Calculated properties

optB88-vdW//rev-vdW-DF2 run on HCOOH* → HCOO* + H* on Rh(211) precovered with 5.6 Cl/nm², A = 1.07 nm² (remark: not checked against measurements) finished: reaction energy with each species adsorbed separately = -0.09 eV
rev-vdW-DF2 run on *CH3I → *CH3 + *I on Ni2Al3(10-11) (Al-terminated) (remark: not checked against measurements) finished: reaction energy with each species adsorbed separately = -2.38 eV